ScGa3Al2N6 (space group P3m1) by GGA-PBE => unit cell dimension a 3.230 Å, unit cell dimension c 15.74 Å
NiCuAl4 (space group P3m1), Ge_Al (next to 3 Ni), 1 out of 16 by r²SCAN => unit cell dimension a 2.762 Å, unit cell dimension c 12.54 Å, ⟨d_NN⟩ (dopant site, 3-fold coordination) 2.451 Å, change in cell volume per atom 0.196 %
HfNbCN (space group P4/mmm), P_C, doped with 12.5% phosphorus by GGA-PBE => unit cell dimension a 3.209 Å, unit cell dimension c 4.612 Å, ⟨d_NN⟩ (dopant site, 6-fold coordination) 2.454 Å, change in cell volume per atom 3.163 %
Ga3Al2Sb5 (space group Cm), Pb substituting for Al (site 2 of 2), 1 in 6 by GGA-PBE => unit cell dimension a 7.712 Å, unit-cell parameter b 4.444 Å, unit cell dimension c 18.24 Å, ⟨d_NN⟩ (dopant site, 4-fold coordination) 2.964 Å, change in cell volume per atom 2.837 %
InGa3O6 (space group R3), Si_In, 1 out of 4 by GGA-PBEsol => unit cell dimension a 5.105 Å, unit cell dimension c 13.70 Å, ⟨d_NN⟩ (dopant site, 6-fold coordination) 1.853 Å, change in cell volume per atom -1.147 %
Sc4Ir7Si6 (space group Im-3m), Al_Si, 1 out of 12 by GGA-PBE => unit cell dimension a 8.077 Å, ⟨d_NN⟩ (dopant site, 5-fold coordination) 2.595 Å, change in cell volume per atom 0.467 %
MoNiSi (space group F-43m) by GGA-PBE => unit cell dimension a 5.600 Å, theoretical density 6.910 g/cm3, average distance from each atom to its closest neighbor 2.425 Å, shortest interatomic distance 2.425 Å
Be12Pt (space group I4/mmm) by GGA-PBE => unit cell dimension a 7.244 Å, unit cell dimension c 4.184 Å; vs measured: a = 7.237, c = 4.252 Å (ThMn12 type)
BeZn3S3Se (space group R3m) by GGA-PBEsol => unit cell dimension a 3.749 Å, unit cell dimension c 36.91 Å
Hg3STe2 (space group P3m1) by r²SCAN => unit cell dimension a 4.508 Å, unit cell dimension c 11.03 Å
CoNiGeSi (space group Pmm2) by r²SCAN => unit cell dimension a 2.964 Å, unit-cell parameter b 3.360 Å, unit cell dimension c 4.763 Å, theoretical density 7.642 g/cm3, average distance from each atom to its closest neighbor 2.347 Å, shortest interatomic distance 2.325 Å
C5Si (space group P3m1), N_C (site 5 of 5), biaxially strained by +0.75% in the (0001) plane ({111} in cubic notation), substituted fraction 1/45 by GGA-PBEsol => unit cell dimension a 2.735 Å, unit cell dimension c 6.737 Å, ⟨d_NN⟩ (dopant site, 3-fold coordination) 1.782 Å, change in cell volume per atom -0.098 %